DFT-PBEsol run on Ti3SiO8 (C2/m) (remark: doubtful) finished: electron effective mass m* = 0.92 m_0
MEAM (force field) run on Pt (platinum) (Fm-3m) finished: modulus of rigidity (Hill average) = 66.23 GPa, Young's modulus E in the Hill approximation = 184.6 GPa, single-crystal elastic constant C11 = 358.6 GPa, single-crystal elastic constant C12 = 254.6 GPa, single-crystal elastic constant C44 = 77.83 GPa, Poisson's ratio from the Hill-averaged bulk and shear moduli = 0.394; vs lab value: shear modulus = 61 GPa (polycrystal, 291 K, pure, cast), Young's modulus = 171 GPa (fcc, 293 K, static), C11 = 346.7 GPa (cubic, single crystal), C12 = 250.7 GPa (cubic, single crystal), C44 = 77 GPa (fcc), Poisson's ratio = 0.377